{"formula": "gaseous C2H5Cl", "case": "name: chloroethane", "xc": "binary-encounter-Bethe (BEB) theory on G0W0 levels//ωB97X-D3(BJ)", "remark": "not checked against measurements", "total electron-impact ionization cross section at 12 eV [Å²]": 0.176, "total electron-impact ionization cross section at 15 eV [Å²]": 1.08, "total electron-impact ionization cross section at 20 eV [Å²]": 3.24, "total electron-impact ionization cross section at 30 eV [Å²]": 6.39, "total electron-impact ionization cross section at 50 eV [Å²]": 8.92, "total electron-impact ionization cross section at 70 eV [Å²]": 9.39}
{"formula": "gaseous InCl2(OCH2CF3)", "case": "name: dichloro(2,2,2-trifluoroethoxo)indium", "xc": "binary-encounter-Bethe (BEB) theory on G0W0 levels//ωB97X-D3(BJ)", "remark": "not checked against measurements", "total electron-impact ionization cross section at 12 eV [Å²]": 0.0935, "total electron-impact ionization cross section at 15 eV [Å²]": 1.74, "total electron-impact ionization cross section at 20 eV [Å²]": 5.20, "total electron-impact ionization cross section at 30 eV [Å²]": 10.9, "total electron-impact ionization cross section at 50 eV [Å²]": 16.6, "total electron-impact ionization cross section at 70 eV [Å²]": 18.5}
{"formula": "gaseous Si(OMe)3(OCH2CF3)", "case": "name: trimethoxy(2,2,2-trifluoroethoxy)silane", "xc": "binary-encounter-Bethe (BEB) theory on G0W0 levels//ωB97X-D3(BJ)", "remark": "not checked against measurements", "total electron-impact ionization cross section at 12 eV [Å²]": 0.159, "total electron-impact ionization cross section at 15 eV [Å²]": 1.62, "total electron-impact ionization cross section at 20 eV [Å²]": 5.99, "total electron-impact ionization cross section at 30 eV [Å²]": 14.0, "total electron-impact ionization cross section at 50 eV [Å²]": 22.0, "total electron-impact ionization cross section at 70 eV [Å²]": 24.7}
{"formula": "gaseous Hf(OH)4", "case": "name: tetrahydroxohafnium", "xc": "binary-encounter-Bethe (BEB) theory on G0W0 levels//ωB97X-D3(BJ)", "remark": "not checked against measurements", "total electron-impact ionization cross section at 12 eV [Å²]": 0.153, "total electron-impact ionization cross section at 15 eV [Å²]": 1.60, "total electron-impact ionization cross section at 20 eV [Å²]": 4.18, "total electron-impact ionization cross section at 30 eV [Å²]": 7.88, "total electron-impact ionization cross section at 50 eV [Å²]": 11.4, "total electron-impact ionization cross section at 70 eV [Å²]": 12.6}
{"formula": "gaseous FCO", "case": "name: fluoroformyl radical", "xc": "binary-encounter-Bethe (BEB) theory on G0W0 levels//ωB97X-D3(BJ)", "remark": "not checked against measurements", "total electron-impact ionization cross section at 12 eV [Å²]": 0.0205, "total electron-impact ionization cross section at 15 eV [Å²]": 0.122, "total electron-impact ionization cross section at 20 eV [Å²]": 0.619, "total electron-impact ionization cross section at 30 eV [Å²]": 1.88, "total electron-impact ionization cross section at 50 eV [Å²]": 3.26, "total electron-impact ionization cross section at 70 eV [Å²]": 3.83}
{"formula": "gaseous RuFCl3", "case": "name: trichlorofluororuthenium", "xc": "binary-encounter-Bethe (BEB) theory on G0W0 levels//ωB97X-D3(BJ)", "remark": "not checked against measurements; a ground state's spin is unsure", "total electron-impact ionization cross section at 12 eV [Å²]": 0.307, "total electron-impact ionization cross section at 15 eV [Å²]": 1.89, "total electron-impact ionization cross section at 20 eV [Å²]": 5.60, "total electron-impact ionization cross section at 30 eV [Å²]": 10.7, "total electron-impact ionization cross section at 50 eV [Å²]": 15.0, "total electron-impact ionization cross section at 70 eV [Å²]": 16.0}
{"formula": "gaseous TaCl5(SMe2)", "case": "name: pentachloro(dimethyl sulfide)tantalum", "xc": "binary-encounter-Bethe (BEB) theory on G0W0 levels//ωB97X-D3(BJ)", "remark": "not checked against measurements", "total electron-impact ionization cross section at 12 eV [Å²]": 0.828, "total electron-impact ionization cross section at 15 eV [Å²]": 4.86, "total electron-impact ionization cross section at 20 eV [Å²]": 12.8, "total electron-impact ionization cross section at 30 eV [Å²]": 23.1, "total electron-impact ionization cross section at 50 eV [Å²]": 30.9, "total electron-impact ionization cross section at 70 eV [Å²]": 32.0}
{"formula": "gaseous GeH(OMe)3", "case": "name: trimethoxygermane", "xc": "binary-encounter-Bethe (BEB) theory on G0W0 levels//ωB97X-D3(BJ)", "remark": "not checked against measurements", "total electron-impact ionization cross section at 12 eV [Å²]": 0.346, "total electron-impact ionization cross section at 15 eV [Å²]": 1.72, "total electron-impact ionization cross section at 20 eV [Å²]": 5.35, "total electron-impact ionization cross section at 30 eV [Å²]": 11.1, "total electron-impact ionization cross section at 50 eV [Å²]": 16.2, "total electron-impact ionization cross section at 70 eV [Å²]": 17.5}
{"formula": "gaseous Si(vinyl)Cl3", "case": "name: trichloro(vinyl)silane", "xc": "binary-encounter-Bethe (BEB) theory on G0W0 levels//ωB97X-D3(BJ)", "remark": "not checked against measurements", "total electron-impact ionization cross section at 12 eV [Å²]": 0.146, "total electron-impact ionization cross section at 15 eV [Å²]": 2.11, "total electron-impact ionization cross section at 20 eV [Å²]": 6.37, "total electron-impact ionization cross section at 30 eV [Å²]": 12.3, "total electron-impact ionization cross section at 50 eV [Å²]": 16.9, "total electron-impact ionization cross section at 70 eV [Å²]": 17.7}
{"formula": "gaseous SnH3(OSiMe3)", "case": "name: trihydrido(trimethylsiloxo)tin", "xc": "binary-encounter-Bethe (BEB) theory on G0W0 levels//ωB97X-D3(BJ)", "remark": "not checked against measurements", "total electron-impact ionization cross section at 12 eV [Å²]": 0.454, "total electron-impact ionization cross section at 15 eV [Å²]": 2.58, "total electron-impact ionization cross section at 20 eV [Å²]": 7.42, "total electron-impact ionization cross section at 30 eV [Å²]": 14.0, "total electron-impact ionization cross section at 50 eV [Å²]": 18.9, "total electron-impact ionization cross section at 70 eV [Å²]": 19.7}
{"formula": "gaseous PtOCl2", "case": "name: dichlorooxoplatinum", "xc": "binary-encounter-Bethe (BEB) theory on G0W0 levels//ωB97X-D3(BJ)", "remark": "not checked against measurements; a ground state's spin is unsure", "total electron-impact ionization cross section at 12 eV [Å²]": 0.222, "total electron-impact ionization cross section at 15 eV [Å²]": 1.76, "total electron-impact ionization cross section at 20 eV [Å²]": 4.90, "total electron-impact ionization cross section at 30 eV [Å²]": 9.21, "total electron-impact ionization cross section at 50 eV [Å²]": 12.8, "total electron-impact ionization cross section at 70 eV [Å²]": 13.6}
{"formula": "gaseous ClOF", "case": "name: fluorooxochlorine", "xc": "binary-encounter-Bethe (BEB) theory on G0W0 levels//ωB97X-D3(BJ)", "remark": "not checked against measurements", "total electron-impact ionization cross section at 12 eV [Å²]": 0.0825, "total electron-impact ionization cross section at 15 eV [Å²]": 0.369, "total electron-impact ionization cross section at 20 eV [Å²]": 1.25, "total electron-impact ionization cross section at 30 eV [Å²]": 3.02, "total electron-impact ionization cross section at 50 eV [Å²]": 4.85, "total electron-impact ionization cross section at 70 eV [Å²]": 5.53}
{"formula": "gaseous BH2(SiH3)", "case": "name: (silyl)borane", "xc": "binary-encounter-Bethe (BEB) theory on G0W0 levels//ωB97X-D3(BJ)", "remark": "not checked against measurements", "total electron-impact ionization cross section at 12 eV [Å²]": 0.119, "total electron-impact ionization cross section at 15 eV [Å²]": 1.18, "total electron-impact ionization cross section at 20 eV [Å²]": 3.20, "total electron-impact ionization cross section at 30 eV [Å²]": 5.88, "total electron-impact ionization cross section at 50 eV [Å²]": 7.49, "total electron-impact ionization cross section at 70 eV [Å²]": 7.55}
{"formula": "gaseous tBuF", "case": "name: tert-butyl fluoride", "xc": "binary-encounter-Bethe (BEB) theory on G0W0 levels//ωB97X-D3(BJ)", "remark": "not checked against measurements", "total electron-impact ionization cross section at 12 eV [Å²]": 0.00784, "total electron-impact ionization cross section at 15 eV [Å²]": 0.697, "total electron-impact ionization cross section at 20 eV [Å²]": 3.19, "total electron-impact ionization cross section at 30 eV [Å²]": 7.28, "total electron-impact ionization cross section at 50 eV [Å²]": 11.0, "total electron-impact ionization cross section at 70 eV [Å²]": 12.0}
{"formula": "gaseous OsCl4", "case": "name: osmium tetrachloride", "xc": "binary-encounter-Bethe (BEB) theory on Hartree-Fock orbitals with an ωB97M-V threshold", "remark": "not checked against measurements; a ground state's spin is unsure", "total electron-impact ionization cross section at 12 eV [Å²]": 0.240, "total electron-impact ionization cross section at 15 eV [Å²]": 1.59}
{"formula": "gaseous WF5(OSiMe3)", "case": "name: pentafluoro(trimethylsiloxo)tungsten", "xc": "binary-encounter-Bethe (BEB) theory on G0W0 levels//ωB97X-D3(BJ)", "remark": "not checked against measurements", "total electron-impact ionization cross section at 12 eV [Å²]": 0.0558, "total electron-impact ionization cross section at 15 eV [Å²]": 0.849, "total electron-impact ionization cross section at 20 eV [Å²]": 5.14, "total electron-impact ionization cross section at 30 eV [Å²]": 12.6, "total electron-impact ionization cross section at 50 eV [Å²]": 19.7, "total electron-impact ionization cross section at 70 eV [Å²]": 22.2}